Calculated properties

Task: estimate the DFT-PBE result for BaCaNb$_2$O$_6$ in P4mm.
Answer: near-Fermi-level density of states (DOS, window half-width ≈ 0.4 eV) 0.259 states/eV per atom

Task: estimate the DFT-PBE result for NiSi (nickel monosilicide) in Pmmn.
Answer: near-Fermi-level density of states (DOS, window half-width ≈ 0.4 eV) 0.276 states/eV per atom

Task: estimate the DFT-r2SCAN result for the V$_{\mathrm{Pd}}^{0}$ defect in L12 LuPd$_3$ (32-atom simulation cell) (remark: doubtful).
Answer: near-Fermi-level density of states (DOS, window half-width ≈ 0.4 eV) 0.413 states/eV per atom

Q: What does r²SCAN+D4 give for the Cd$_{\mathrm{Ag}}$ defect (next to 10 Ag and 2 Cu) in Ag$_4$Cu$_3$Al in Pmm2 (25% Cd doping)?
A: The near-Fermi-level density of states (DOS, window half-width ≈ 0.4 eV) is 0.296 states/eV per atom.

Task: estimate the DFT (LDA) result for the Cr$_{\mathrm{Co}}$ defect in FeCoC$_2$O$_6$ in R$\bar{3}$ (1-in-4 replacement) (remark: doubtful).
Answer: near-Fermi-level density of states (DOS, window half-width ≈ 0.4 eV) 0.644 states/eV per atom and spin polarization ratio near the Fermi energy -91.42 %

Task: estimate the DFT (LDA) result for the V$_{\mathrm{Te}}^{0}$ defect in TaNbS$_2$Te$_2$ in P$\bar{6}$m2 (24-atom simulation cell) (remark: doubtful).
Answer: near-Fermi-level density of states (DOS, window half-width ≈ 0.4 eV) 0.647 states/eV per atom

Task: estimate the DFT-PBE result for Co$_4$HfZrSi$_2$Ge$_2$ in Amm2.
Answer: near-Fermi-level density of states (DOS, window half-width ≈ 0.4 eV) 0.680 states/eV per atom and E$_{mix}$ (ref. Co$_4$HfZrSi$_4$ and Co$_4$HfZrGe$_4$, both Cmmm) 2.279 meV atom⁻¹

Task: estimate the DFT-PBE result for the La$_{\mathrm{i}}^{0}$ defect in B1 lanthanum monoselenide (32-atom simulation cell).
Answer: near-Fermi-level density of states (DOS, window half-width ≈ 0.4 eV) 0.616 states/eV per atom

Q: What does DFT-r2SCAN give for the Hf$_{\mathrm{Ti}}$ defect (14-fold site) in Ti$_5$Nb in P6/mmm (1-in-30 replacement)?
A: The near-Fermi-level density of states (DOS, window half-width ≈ 0.4 eV) is 1.138 states/eV per atom.

Task: estimate the DFT-PBEsol result for the Al$_{\mathrm{Ga}}$ defect in KIn$_2$Ga$_2$ in I4/mmm (25% Al doping).
Answer: near-Fermi-level density of states (DOS, window half-width ≈ 0.4 eV) 0.314 states/eV per atom

Task: estimate the DFT-PBE result for LaIrSi$_3$ in I4mm.
Answer: near-Fermi-level density of states (DOS, window half-width ≈ 0.4 eV) 0.315 states/eV per atom

Task: estimate the DFT-r2SCAN result for LiAg2 in P2/m.
Answer: near-Fermi-level density of states (DOS, window half-width ≈ 0.4 eV) 0.252 states/eV per atom

Q: What does r²SCAN+rVV10 give for IrPtSi2 in Pmn21?
A: The near-Fermi-level density of states (DOS, window half-width ≈ 0.4 eV) is 0.130 states/eV per atom.

Task: estimate the DFT-PBEsol result for the V$_{\mathrm{Si}}^{0}$ defect (next to 2 Pd, 4 Pt and 2 Si) in Pt$_3$PdGeSi$_3$ in Pm (32-atom simulation cell).
Answer: near-Fermi-level density of states (DOS, window half-width ≈ 0.4 eV) 0.241 states/eV per atom

Task: estimate the DFT-PBE result for the Pb$_{\mathrm{Sn}}$ defect (11-fold site) in Sn (tin) in Cmce (12.5% Pb doping).
Answer: near-Fermi-level density of states (DOS, window half-width ≈ 0.4 eV) 0.571 states/eV per atom

Q: What does rSCAN give for Pd substituting for Ni (next to 1 Ge, 6 Ni and 6 Si) in Ni4GeSi3 in R3 (25% Pd)?
A: The near-Fermi-level density of states (DOS, window half-width ≈ 0.4 eV) is 0.365 states/eV per atom.

Q: What does PBE+D4 give for In (indium) in Fm$\bar{3}$m?
A: The near-Fermi-level density of states (DOS, window half-width ≈ 0.4 eV) is 0.439 states/eV per atom.

Task: estimate the DFT-PBE result for P substituting for C in Ge2SiC in Pmm2 (25% P) (remark: doubtful: the cells may differ in a second way, such as a distortion that only some of them made, so their differences needn't come from the stated change).
Answer: near-Fermi-level density of states (DOS, window half-width ≈ 0.4 eV) 0.196 states/eV per atom

Q: What does r²SCAN+rVV10 give for TaWC$_2$ in Pmm2?
A: The near-Fermi-level density of states (DOS, window half-width ≈ 0.4 eV) is 0.531 states/eV per atom.

Q: What does DFT-PBEsol give for the In$_{\mathrm{Si}}$ defect in Ti$_2$SiGe in C2/m (14.3% In doping)?
A: The near-Fermi-level density of states (DOS, window half-width ≈ 0.4 eV) is 0.651 states/eV per atom.

Task: estimate the DFT-PBEsol result for the V$_{\mathrm{Fe}}^{0}$ defect in bcc iron in Im$\bar{3}$m (32-atom simulation cell).
Answer: near-Fermi-level density of states (DOS, window half-width ≈ 0.4 eV) 1.008 states/eV per atom, spin polarization ratio near the Fermi energy 28.07 %, net spin magnetic moment per cell 64.97 μ_B and maximum spin magnetic moment on a single atom 2.257 μ_B

Task: estimate the DFT-r2SCAN result for Mn in Fm-3m (remark: doubtful).
Answer: near-Fermi-level density of states (DOS, window half-width ≈ 0.4 eV) 1.392 states/eV per atom

Q: What does DFT-PBE give for the Bi$_{\mathrm{Sn}}$ defect (site 1 of 2) in PdAuSn$_8$ in C2 (1-in-24 replacement)?
A: The near-Fermi-level density of states (DOS, window half-width ≈ 0.4 eV) is 0.401 states/eV per atom.

Q: What does LDA+SOC give for Si substituting for Al in AgAl in P-6m2 (under -0.8% of biaxial strain in the (0001) plane, 12.5% Si)?
A: The near-Fermi-level density of states (DOS, window half-width ≈ 0.4 eV) is 0.270 states/eV per atom.

Q: What does DFT-PBEsol give for C15 SrPt$_2$?
A: The near-Fermi-level density of states (DOS, window half-width ≈ 0.4 eV) is 0.559 states/eV per atom.

Q: What does DFT-PBEsol give for Y$_5$Si$_3$ in P6$_3$/mcm?
A: The near-Fermi-level density of states (DOS, window half-width ≈ 0.4 eV) is 0.674 states/eV per atom.

Q: What does DFT (LDA) give for Ti$_3$CN$_2$ in P$\bar{1}$?
A: The near-Fermi-level density of states (DOS, window half-width ≈ 0.4 eV) is 0.350 states/eV per atom.

Q: What does DFT-PBEsol give for Ta$_3$Nb$_3$Fe$_7$ in R3m?
A: The near-Fermi-level density of states (DOS, window half-width ≈ 0.4 eV) is 1.136 states/eV per atom, the spin polarization ratio near the Fermi energy is -6.98 %, the maximum spin magnetic moment on a single atom is 1.281 μ_B and the E$_{mix}$ (ref. Ta$_6$Fe$_7$ and Nb$_6$Fe$_7$, both R$\bar{3}$m) is 1.332 meV atom⁻¹.

Q: What does DFT-PBEsol give for a neutral Ti vacancy in TiPdGe in P31m (27-atom cell)?
A: The near-Fermi-level density of states (DOS, window half-width ≈ 0.4 eV) is 0.659 states/eV per atom.

Q: What does DFT (LDA) give for NbMo3Se8 in Pmm2?
A: The near-Fermi-level density of states (DOS, window half-width ≈ 0.4 eV) is 0.277 states/eV per atom.

Q: What does DFT (LDA) give for La$_2$Mn$_3$AuSi$_4$ in C222?
A: The near-Fermi-level density of states (DOS, window half-width ≈ 0.4 eV) is 0.867 states/eV per atom, the spin polarization ratio near the Fermi energy is -17.77 % and the maximum spin magnetic moment on a single atom is 2.493 μ_B.

Q: What does revTPSS give for Pd$_5$TlAs in P4/mmm?
A: The near-Fermi-level density of states (DOS, window half-width ≈ 0.4 eV) is 0.227 states/eV per atom.